GGA-PBEsol run on α-gallium(III) oxide (R-3c, rhombohedral), vanadium-on-gallium substitution, 1 in 16 finished: net spin magnetic moment per cell = 1.998 Bohr magnetons, maximum local spin moment = 1.556 Bohr magnetons
mBEEF run on K2SrSnBr6 (R3), Te substituting for Br (site 2 of 2), 16.7% Te (remark: doubtful) finished: net spin magnetic moment per cell = 0.500 Bohr magnetons, maximum local spin moment = 0.215 Bohr magnetons
r2SCAN+rVV10 run on AgAlO2 (Pna21), Zn substituting for Al, 1 in 8 finished: net spin magnetic moment per cell = 1 Bohr magnetons, maximum local spin moment = 0.115 Bohr magnetons
r2SCAN meta-GGA run on calcium tin oxide (CaSn2O5) (Cmcm, orthorhombic), neutral tin-site vacancy (V_Sn), 48-atom cell finished: net spin magnetic moment per cell = 2 Bohr magnetons, maximum local spin moment = 0.615 Bohr magnetons